Simulation summary

When Sn₆PbSi₃ (R3m, rhombohedral) is calculated with HSE12, the D(E) averaged from about 0.2 eV below to about 0.2 eV above EF is 0.066 states/eV per atom.

We ran DFT-LDA on MgAg₂Te₂ (P-3m1, trigonal) and found that its V/N is 24 A^3/atom.

We ran WC on ordered MgZnSn₀.₅Ge₀.₅O₄ (C2/m, monoclinic) and found that its conduction-band effective mass is 0.24 m_0.

When ordered In₀.₅Ga₀.₅N (R3m, rhombohedral) (at 8 GPa) is calculated with GGA-PBEsol, the V/N is 13 A^3/atom.